Simulation summary

formula	space group	system	theory	remark	result
Si on C's site near the interface of Al2O3 on 4H-SiC(0001)	-	0.5 Å into the 4H-SiC from interface 2, the C face, (000-1), of 4H-SiC against Al2O3, at a site bonded to 1 O + 3 Si	hybrid DFT (HSE06)	one site in one model; involves a charge that breaks a bond of the interface's own; this method missed its lab check	isotropic Si-29 hyperfine coupling of the atom with the most spin (charge state -1) -13.7 MHz
H-covered, 2×2-reconstructed InP(001) surface	-	reaction GaCl3(g) + H* → GaCl2* + HCl(g) (exchange with a surface group; the molecule's Cl atom bonds to the surface group's H atom, and the rest of the molecule stays on the surface) at a surface P atom, one H on each dimer, 1.39 nm² cell	r²SCAN+rVV10	-	zero-point correction to the adsorption energy before reaction 0.01 eV; zero-point correction to the reaction energy (from the separated reactants to the separated products) -0.06 eV
a-In-Zn-O (cation ratio In:Zn = 5:1)	-	In atom (neighbours O at 2.05, 2.08, 2.15, 2.43 and 2.45 Å; H at 1.90 Å; nearest metal In at 3.13 Å; 1.9 Å from the defect) at an O vacancy holding one H (charge +1; as H on metal; the missing O was bonded to 4 In; nearest metals In at 2.0 Å, In at 2.3 Å, In at 2.5 Å, In at 2.9 Å and Zn at 3.4 Å)	DFT (r2SCAN)	such values missed their lab check, which had only other elements; a learned potential made the glass	quadrupole coupling C_Q of ¹¹⁵In 173 MHz; field-gradient asymmetry η 0.80
single Al adatom at a close-packed step of Nb(110)	-	-	transition-state theory on RPBE with PBEsol's prefactor	the same calculation in r2SCAN+rVV10 missed its lab check on barriers; the slab's magnetism may be an artefact	rate per path of hopping along the step's foot (25 °C) 1.5e+06 s⁻¹; rate per path of hopping along the step's foot (100 °C) 3e+07 s⁻¹; rate per path of hopping along the step's foot (250 °C) 9.1e+08 s⁻¹; rate per path of hopping along the step's foot (400 °C) 6e+09 s⁻¹
the reaction C2H2* → 2 CH* on Si-terminated Mo3Si(110) precovered with 11.8 N per nm²	-	1.35 nm² cell	harmonic transition-state theory on r²SCAN+rVV10//rev-vdW-DF2	the same calculation in rev-vdW-DF2 missed its lab check on clean surfaces' barriers; the surface itself rearranges; the layer rearranges into a higher form than its reference, and a lower one may exist; the layer has a lower arrangement that the search missed; the layer rearranges into a lower form than its reference; may include a further rebuilding of the surface	log10 of the forward rate constant in s⁻¹ (200 °C) 2.3; log10 of the forward rate constant in s⁻¹ (300 °C) 4.1; log10 of the forward rate constant in s⁻¹ (400 °C) 5.4; log10 of the backward rate constant in s⁻¹ (300 °C, per site at unit coverages) -7.2
ordered Hf$_{0.5}$Zr$_{0.5}$O$_{2}$	Pc	pair made of a lanthanum-for-zirconium substitution and a nitrogen-for-oxygen substitution (La$_{Zr}$–N$_{O}$), polar orthorhombic phase, Hf and Zr in alternate (001) planes, charge +1, spin 1/2, on the O site with 2 Hf and 2 Zr at a mean 2.19 Å, about C1 symmetry, nucleus: N with 1 O at 1.35 Å, 1 Hf at 2.14 Å, 1 Zr at 2.17 Å and 1 La at 2.67 Å, part of the defect and with the most spin	PBEsol on HSE06 geometries	-	isotropic ¹⁴N hyperfine coupling a 14.6 MHz; axial ¹⁴N hyperfine coupling b (A∥ = a + 2b) 30.8 MHz; quadrupole coupling eQVzz/h of ¹⁴N -5.61 MHz; net spin on the atom (in its Voronoi cell) 0.590 electrons
gas-phase transition state leading from Rh(CH$_{2}$CHCH$_{2}$)(CO)$_{2}$ and H$_{2}$S to the oxidative-addition product RhH(CH$_{2}$CHCH$_{2}$)(SH)(CO)$_{2}$	-	singlet path	ωB97X-D3(BJ)	-	S-H distance (breaking bond) 1.72 Å; S-H Mayer bond order (breaking bond) 0.40; Rh-S distance (forming bond) 2.43 Å; Rh-S Mayer bond order (forming bond) 0.67; Rh-H distance (forming bond) 1.62 Å; Rh-H Mayer bond order (forming bond) 0.54
amorphous InGaZnO4 of low density (5.24 g/cm³)	-	In atom (bonded to 4 O and 1 H; to 5 O without the defect; 1.90 Å from the defect) at an O vacancy with one H 2.3 Å away (charge +1; as H on metal; the missing O was bonded to 1 In, 1 Ga and 1 Zn; the metals nearest to the vacant site are In at 2.1 Å, Zn at 2.4 Å, Ga at 3.3 Å, In at 3.5 Å and Zn at 3.7 Å)	LAK on r²SCAN geometries	such values missed their lab check, which had only other elements; a learned potential made the glass; includes a lasting rearrangement of the glass; the sign means little, as η is near 1	quadrupole coupling C_Q of ¹¹⁵In -200 MHz
cyclo[CCCH$_{2}$CH$_{2}$CCCH$_{2}$CH$_{2}$]_ad + O_ad → cyclo[CCCH$_{2}$CH$_{2}$CCCH$_{2}$CH]_ad + OH_ad on the (100) surface of Ir	-	-	RPBE//rev-vdW-DF2	-	activation barrier from the separately adsorbed reactants 1.16 eV
uncovered (111) face of palladium	-	surface Pd atom (bonded to 9 Pd, and to 2 C of the adsorbate; 0.1 Å above the adsorbate-free surface's top heavy atom; one of 2 alike) beside reacted MgCp2 (split into C5H5Mg (on Pd) and C5H5 (on Pd)), coverage 0.95 per nm²	r²SCAN ΔSCF on r²SCAN+rVV10 geometries	its lab check passed, but had no case like this; other products may be lower	core-level Pd 3d5/2 binding energy (from the Fermi level, calibrated to one measured line) 335.78 eV; core-level Pd 3d5/2 binding-energy shift (relative to the substrate's own line) 0.70 eV; initial-state part of the Pd 3d5/2 shift (relative to the substrate's own line) 0.39 eV; final-state (screening) part of the Pd 3d5/2 shift (relative to the substrate's own line) 0.31 eV
a 2-atom Bi cluster on 4H-SiC(0001), with one H on each top Si atom	-	unreacted with the surface	r²SCAN+rVV10	this method missed its lab check	energy of the heaped or upright form less the flat-lying form 0.06 eV
InH(CH$_{3}$)$_{2}$ + AlH$_{3}$ → InH$_{2}$(CH$_{3}$) + AlH$_{2}$(CH$_{3}$) (gas-phase ligand exchange)	-	-	ωB97X-D3(BJ)	-	In-C distance (reacting bond in the first reactant) 2.15 Å; In-C Mayer bond order (reacting bond in the first reactant) 1.02; Hirshfeld charge on the In in the first reactant 0.55 e; Al-H distance (reacting bond in the second reactant) 1.59 Å; Al-H Mayer bond order (reacting bond in the second reactant) 0.95; Hirshfeld charge on the Al in the second reactant 0.49 e